DFT results

* monoclinic hafnium oxide (space group #14), C-W pair (C_O–W_Hf), charge -1, spin 1/2, on the O site with 4 Hf at a mean 2.20 Å, about C1 symmetry, nucleus: Hf with 6 O at 2.04 to 2.27 Å and 1 C at 2.26 Å, 3.24 Å from the atom with the most spin: DFT-HSE06 (remark: hardly checked against measurements for such a metal; the isotropic part lacks core polarization) isotropic ¹⁷⁷Hf hyperfine coupling a -13.8 MHz, axial ¹⁷⁷Hf hyperfine coupling b (A∥ = a + 2b) -1.11 MHz